According to HSE06, a tetragonal BaGeAs<sub>2</sub>(110) slab (space group I-42d) (15.8 Å film) has a calculated band gap of 1.07 eV.